Simulation summary

1. carbon diselenide (space group P4$_{2}$/mnm, #136), 3 GPa: rVV10 (remark: doubtful) directionally averaged hole effective mass (harmonic mean) 0.522 mₑ
2. ordered Zr$_{0.75}$Hf$_{0.25}$O$_{2}$ (space group Pmm2, #25), strained +4.5% in shear between [100] and [010]: rev-vdW-DF2 (remark: doubtful) directionally averaged hole effective mass (harmonic mean) 1.118 mₑ
3. C$_{27}$H$_{20}$OSe$_{2}$ (space group P$\bar{1}$, #2): r2SCAN+D3(BJ) (remark: doubtful: the cell isn't fully relaxed) directionally averaged hole effective mass (harmonic mean) 4.602 mₑ
4. Zr$_{2}$TiS$_{6}$ (space group P$\bar{3}$1m, #162): PBEsol+SOC directionally averaged hole effective mass (harmonic mean) 0.614 mₑ
5. CdBiAsO$_{5}$ (space group P$\bar{1}$, #2): DFT-LDA (remark: doubtful) directionally averaged hole effective mass (harmonic mean) 2.658 mₑ
6. CsInBr$_{3}$ (space group R$\bar{3}$, #148): DFT (PBEsol) directionally averaged hole effective mass (harmonic mean) 0.511 mₑ
7. C$_{4}$H$_{21}$NO$_{6}$ (space group P2$_{1}$/m, #11), 2 GPa: HSE06+D3(BJ) (remark: doubtful) directionally averaged hole effective mass (harmonic mean) 3.762 mₑ
8. LiLuCl$_{4}$ (space group I4$_{1}$/a, #88), +1.2% (100) biaxial strain: DFT (r2SCAN) (remark: doubtful) directionally averaged hole effective mass (harmonic mean) 1.118 mₑ
9. BeHgZnCdS$_{4}$ (space group Cm, #8): DFT (r2SCAN) directionally averaged hole effective mass (harmonic mean) 0.403 mₑ
10. ZrMo2O8 (space group C2/m), +0.8% uniaxial strain along [001]: r2SCAN+D3(BJ) directionally averaged hole effective mass (harmonic mean) 2.261 mₑ, ΔE vs. the undeformed cell -0.036 meV atom⁻¹, σ$_{uniaxial}$ (tensile > 0) 0.136 GPa
11. Sr$_{4}$PBiO (space group I4mm, #107): SCAN+rVV10 (remark: doubtful) directionally averaged hole effective mass (harmonic mean) 0.338 mₑ
12. CsSe$_{3}$ (space group P$\bar{1}$, #2), uniaxial strain ∥ [001]: +1.6%: DFT (PBEsol) directionally averaged hole effective mass (harmonic mean) 1.839 mₑ
13. Si$_{2}$CN$_{4}$ (space group Aea2, #41), uniaxial strain ∥ [010]: +0.5%: r2SCAN+rVV10 (remark: doubtful) directionally averaged hole effective mass (harmonic mean) 2.394 mₑ
14. Li3GaN2 (space group Ia-3), -3% biaxial strain in the (110) plane: DFT (PBEsol) directionally averaged hole effective mass (harmonic mean) 0.714 mₑ, ΔE vs. the undeformed cell 13.72 meV atom⁻¹, avg. in-plane stress (+ = tension) -8.505 GPa
15. KYHfTiO$_{6}$ (space group F$\bar{4}$3m, #216): vdW-DF directionally averaged hole effective mass (harmonic mean) 1.229 mₑ
16. ordered Sc$_{0.5}$Al$_{1.5}$BN$_{3}$ (space group P3m1, #156), 10 GPa: rev-vdW-DF2 directionally averaged hole effective mass (harmonic mean) 0.916 mₑ
17. Zn$_{3}$Ga$_{3}$Si$_{2}$TaO$_{14}$ (space group P321, #150): AK13 (remark: doubtful) directionally averaged hole effective mass (harmonic mean) 8.580 mₑ
18. C$_{28}$H$_{12}$F$_{4}$N$_{4}$O$_{2}$S$_{2}$ (space group P$\bar{1}$, #2), 1 GPa: HSEsol (remark: doubtful) directionally averaged hole effective mass (harmonic mean) 1.645 mₑ
19. K2MnCl4Br2 (space group I4/mmm), +2.4% uniaxial strain along [001], other dimensions held: DFT-LDA (remark: doubtful) directionally averaged hole effective mass (harmonic mean) 1.243 mₑ
20. NaAuH$_{2}$S$_{2}$ (space group Pm, #6), with the lattice vectors of NaAgH$_{2}$S$_{2}$: DFT (PBEsol) (remark: doubtful) directionally averaged hole effective mass (harmonic mean) 0.928 mₑ
21. BaAlBO$_{3}$F$_{2}$ (space group P6$_{3}$/m, #176), 4 GPa: DFT (PBEsol) (remark: doubtful) directionally averaged hole effective mass (harmonic mean) 4.626 mₑ
22. aluminum selenide (space group Pna2$_{1}$, #33), uniaxial strain ∥ [100]: +1.6%: DFT (PBEsol) directionally averaged hole effective mass (harmonic mean) 0.305 mₑ, ΔE vs. the undeformed cell 1.522 meV atom⁻¹, σ$_{uniaxial}$ (tensile > 0) 1.452 GPa
23. ScN (space group P42/mnm), on the lattice of GaN: mTASK directionally averaged hole effective mass (harmonic mean) 1.424 mₑ
24. Li3SbO4 (space group C2/m): optPBE-vdW (remark: doubtful) directionally averaged hole effective mass (harmonic mean) 2.273 mₑ
25. ordered Al$_{0.6}$In$_{0.4}$N (space group Immm, #71): rSCAN directionally averaged hole effective mass (harmonic mean) 0.605 mₑ
26. In$_{4}$SnS$_{4}$ (space group Pa$\bar{3}$, #205), with the lattice vectors of In$_{4}$SnSe$_{4}$: DFT-LDA directionally averaged hole effective mass (harmonic mean) 0.416 mₑ
27. ordered LiIn$_{0.5}$Al$_{0.5}$S$_{0.5}$Se$_{1.5}$ (space group P1, #1): DFT-LDA directionally averaged hole effective mass (harmonic mean) 0.606 mₑ
28. calcium bromide (space group R$\bar{3}$m, #166): DFT-LDA directionally averaged hole effective mass (harmonic mean) 0.896 mₑ
29. Ga$_{6}$P$_{4}$SbAs (space group C222, #21): HLE16 directionally averaged hole effective mass (harmonic mean) 0.211 mₑ
30. KAg$_{3}$ZrSe$_{2}$S$_{2}$ (space group Cmm2, #35), +2% (001) biaxial strain: DFT (PBEsol) directionally averaged hole effective mass (harmonic mean) 0.724 mₑ, ΔE vs. the undeformed cell 4.091 meV atom⁻¹, avg. in-plane stress (+ = tension) 1.288 GPa
31. S (space group Cmme): PBEsol+D3 directionally averaged hole effective mass (harmonic mean) 0.839 mₑ
32. SrV$_{3}$O$_{8}$ (space group P2$_{1}$/m, #11): DFT (r2SCAN) (remark: doubtful) directionally averaged hole effective mass (harmonic mean) 1.956 mₑ